- GaIr2Mn [Fm-3m], Cr at the Mn position (Cr_Mn), site fraction 1/8: DFT-PBEsol substitution energy 0.3 eV
- iron(III) titanate (Fe2TiO5) [C2/c], Mn at the Fe position (Mn_Fe), site fraction 1/8: DD-r²SCANH calculated widest gap near the Fermi level 1.443 eV, calculated gap between filled and empty levels 1.443 eV, net spin moment of the cell 1 μB, largest spin moment on one atom 3.955 μB [experiment: undoped Fe2TiO5 (Cmcm): band gap = 2.18 eV]
- Y5As3 [P6_3/mcm], Sr at the Y position (Sr_Y) (15-fold site), site fraction 1/20: SG4 (remark: doubtful: it includes the strain energy of another functional's geometry) substitution energy 0.9 eV
- Co3MoSiGe3 [P1]: DFT-PBEsol density of states within about 0.4 eV of the Fermi level 0.839 states/eV per atom, energy of mixing from MoCo3Si4 and MoCo3Ge4 in the R3 structure 8.748 meV/atom
- AgNi4La2P3 [P-4m2]: WC density of states within about 0.4 eV of the Fermi level 0.568 states/eV per atom
- La4Ba3O9 [R3], Sc at the La position (Sc_La) (site 4 of 4), site fraction 1/8: DFT (r2SCAN) substitution energy -0.9 eV
- Ni8Nb [I4/mmm]: DFT-PBEsol bulk modulus 231 GPa
- CaHfIr [P4/nmm], (100) surface, 4.5 Å film: r²SCAN+SOC work function 2.6 eV
- VNi2Al [Fm-3m]: hybrid DFT (HSE06) calculated band gap 0.0 eV [experiment: band gap = 0 eV (Heusler, a metal, no gap)]
- Ru3Ti2Sb2 [R3m], neutral Ti-on-Ru antisite (Ti_Ru) (site 2 of 3), supercell of 28 atoms: DFT-PBEsol (remark: doubtful: the cell isn't fully relaxed) net spin moment of the cell 2.246 μB, largest spin moment on one atom 0.841 μB
- Ni6Rh5Co3Pt2 [Fmm2]: SevenNet-0 (machine-learned potential) transverse speed of sound in a polycrystal 2.384 km/s, elastic Debye temperature 342.8 K
- Rh6ZrSc5 (010) [Cmmm], 6.7-Å-thick slab: hybrid DFT (HSE06) (remark: doubtful: it includes the strain energy of another functional's geometry) surface energy 1.7 J/m²